Crystal & Symmetry & Functional & Remark & Energy of mixing ΔE_mix (reference states: Ir5Ni and Ir5Ag, both in space group P4/mmm) [meV per atom] \\
\hline
tetragonal AgNiIr10 & I4/mmm & DFT-LDA & doubtful: it includes the strain energy of another functional's geometry & 40.23 \\